First-principles data

ZrTiSi2 (Cmmm) was studied in r²SCAN (remark: doubtful), where its average DOS within approximately ±0.2 eV of the Fermi level equals 0.518 states/eV per atom.
Sn4PbGe3 (P3m1) was studied in LDA, where its average DOS within approximately ±0.2 eV of the Fermi level equals 0.136 states/eV per atom.
Within PBEsol, LiCu2Al2 (P4/nmm, #129) (remark: doubtful) is found to have an average DOS within approximately ±0.2 eV of the Fermi level of 0.401 states/eV per atom.
ReMoTe4 (P-6m2) was studied in rev-vdW-DF2, where its average DOS within approximately ±0.2 eV of the Fermi level equals 0.645 states/eV per atom.
Within PW91, VCr2MoN4 (Pmm2) is found to have an average DOS within approximately ±0.2 eV of the Fermi level of 0.531 states/eV per atom.
Within PBE, MgGeN2 (P-6m2, #187) (remark: doubtful) is found to have an average DOS within approximately ±0.2 eV of the Fermi level of 0.085 states/eV per atom.
Within optB88-vdW, Ti2CSi (Pmc21, #26) (remark: doubtful) is found to have an average DOS within approximately ±0.2 eV of the Fermi level of 0.266 states/eV per atom.
B2 NiAl (biaxial ε_∥ = -1.6%, (111) plane) was studied in PBE, where its average DOS within approximately ±0.2 eV of the Fermi level equals 0.406 states/eV per atom, its mean Fermi speed equals 7.367 10⁵ m/s, its elastic strain energy equals 7.051 meV atom⁻¹ and its avg. in-plane stress (+ = tension) equals -6.003 GPa.